First-principles data

Formula  Space group  Functional  Formation energy [eV per atom]
MgAuP  P6₃/mmc  BLYP  -0.26
MnCu₅P  P4/mmm  DFT-PBEsol  0.10
LaY₂Sc₃O₉  Cm  DFT-HSE06  -3.63
Nb₃Ti₂Se₇Te₃  P3m1  rev-vdW-DF2  -0.84